DFT results

LDA run on CsMg4PAs2 in P4/mmm, at 1.5 GPa finished: volume per atom = 24 A^3/atom